First-principles data

When a neutral H interstitial in W4GeSi7 (space group Amm2) (36-atom cell, from the pure elements) is calculated with LDA (remark: doubtful: it includes the strain energy of another functional's geometry), the formation energy E_f is 0.96 eV.

When a neutral carbon antisite on the silicon site (next to 2 C) in Si4C3Ge (space group P-4m2, #115) (32-atom supercell, referenced to the pure elements) is calculated with PBE (remark: doubtful: it includes the strain energy of another functional's geometry), the formation energy E_f is 1.25 eV.

When a neutral Ga vacancy in InGaN2 (space group P3m1) (36-atom cell, from the pure elements) is calculated with PBE, the formation energy E_f is 6.49 eV.

We ran PBEsol on a neutral boron interstitial defect in NbAl12 (space group Im-3, #204) (Al-rich case, periodic cell with 26 atoms) (remark: doubtful) and found that its formation energy E_f is 0.44 eV.

We ran PET-MAD-S 1.6 (machine-learned potential) on a neutral Ti vacancy in TiNb3Al2C2 (space group P3m1) (32-atom cell, from the pure elements) and found that its formation energy E_f is 4.80 eV.

When a neutral zirconium vacancy defect (4-fold site) in Zr2N2O (space group P21/m, #11) (40-atom supercell, referenced to the pure elements) is calculated with r2SCAN+rVV10 (remark: doubtful), the formation energy E_f is 11.53 eV.

We ran PET-OMat-S+D3(BJ) (machine-learned potential) on a neutral Li interstitial in wurtzite ZnO (space group P63mc) (36-atom cell, Zn-rich) and found that its formation energy E_f is -0.21 eV.

When a neutral nitrogen vacancy defect (next to 3 Al and 1 Ga) in Ga2AlN3 (space group P63mc, #186) (36-atom supercell, referenced to the pure elements) is calculated with SevenNet-l3i5 (machine-learned potential), the formation energy E_f is 5.77 eV.

When a neutral hafnium antisite on the tantalum site in HfTaNb2C4 (space group P4mm, #99) (32-atom supercell, referenced to the pure elements) is calculated with rVV10 (remark: doubtful: it includes the strain energy of another functional's geometry), the formation energy E_f is -0.79 eV.

We ran PBE on a neutral sulfur vacancy defect (site 2 of 2) in Cu3TeS3Cl (space group Cm, #8) (biaxially strained by +0.5% in the (11-20) plane, supercell of 32 atoms, pure-element chemical potentials) and found that its formation energy E_f is 0.95 eV.

We ran r²SCAN on a neutral tellurium interstitial in TeSe5 (space group P1, #1) (Te-rich case, periodic cell with 30 atoms) (remark: doubtful: it includes the strain energy of another functional's geometry) and found that its formation energy E_f is 2.82 eV.

When a neutral Ti vacancy in TiTaSi4 (space group F222) (36-atom cell, from the pure elements) is calculated with r²SCAN (remark: doubtful: it includes the strain energy of another functional's geometry), the formation energy E_f is 4.08 eV.

When a neutral indium vacancy defect in Sc5In2N7 (space group C2/m, #12) (28-atom supercell, referenced to the pure elements) is calculated with PET-OMat-S+D3(BJ) (machine-learned potential), the formation energy E_f is 4.84 eV.

When a neutral arsenic vacancy defect (next to 4 Ga) in In2Ga2PAs3 (space group R3m, #160) (32-atom supercell, referenced to the pure elements) is calculated with PBEsol+D3(BJ) (remark: doubtful: it includes the strain energy of another functional's geometry), the formation energy E_f is 3.15 eV.

We ran PBEsol on a neutral silicon vacancy defect (site 4 of 5) in Ge3Si5 (space group P3m1, #156) (Si-rich case, periodic cell with 32 atoms) (remark: doubtful: it includes the strain energy of another functional's geometry) and found that its formation energy E_f is 2.47 eV.

We ran PET-OMat-S+D3(BJ) (machine-learned potential) on a neutral cobalt vacancy defect in ZrCoBi (space group F-43m, #216) (48-atom supercell, referenced to the pure elements) and found that its formation energy E_f is 1.49 eV.

When a neutral lithium interstitial defect in cubic argentous oxide (space group Pn-3m, #224) (Ag-rich case, periodic cell with 24 atoms) is calculated with revPBE (remark: doubtful: it includes the strain energy of another functional's geometry), the formation energy E_f is -1.11 eV.

We ran MACE-MPA-0 (machine-learned potential) on a neutral aluminum vacancy defect in InAlN2 (space group I-42d, #122) (32-atom supercell, referenced to the pure elements) and found that its formation energy E_f is 8.78 eV.

When a neutral barium vacancy defect in BaAg2O2 (space group I41/amd, #141) (30-atom supercell, referenced to the pure elements) is calculated with PBEsol, the formation energy E_f is 6.22 eV.

When a neutral O vacancy (next to 1 Pb and 2 Ti) in PbTi3O8 (space group Cmmm) (24-atom cell, from the pure elements) is calculated with WC, the formation energy E_f is 1.27 eV.

We ran PET-OMat-S (machine-learned potential) on a neutral zirconium vacancy defect (site 3 of 3) in HfZr3O8 (space group P1, #1) (36-atom supercell, referenced to the pure elements) and found that its formation energy E_f is 16.16 eV.

We ran r²SCAN on a neutral tin vacancy defect in A15 niobium stannide (Sn-rich case, periodic cell with 32 atoms) and found that its formation energy E_f is 4.70 eV.

When a neutral tungsten vacancy defect (next to 5 S and 1 Se) in a sheet of W3S5Se (27-atom supercell, referenced to the pure elements) is calculated with PET-OMat-S+D3(BJ) (machine-learned potential), the formation energy E_f is 5.66 eV.

When a neutral nickel vacancy defect (site 1 of 3) in CoNi3Si4 (space group Pm, #6) (32-atom supercell, referenced to the pure elements) is calculated with PBE (remark: doubtful: it includes the strain energy of another functional's geometry), the formation energy E_f is 1.90 eV.